Computed values

NaCuH2S2 (space group Pccm) by GGA-PBE → effective mass of electrons 0.34 m₀